First-principles data

HSE predicts that Ga3Ge (Fm-3m, #225) has an average volume per atom of 19 Å³/atom.
GGA-PBEsol gives Ga4AsP2Sb (I-4, #82) an average volume per atom of 23 Å³/atom.
SevenNet-0 (machine-learned potential) gives Ga4PAsSb2 (Pmm2, #25) an average volume per atom of 26 Å³/atom.
GGA-PBEsol predicts that Ba2NiSi3 (Pmm2) has an average volume per atom of 24 Å³/atom.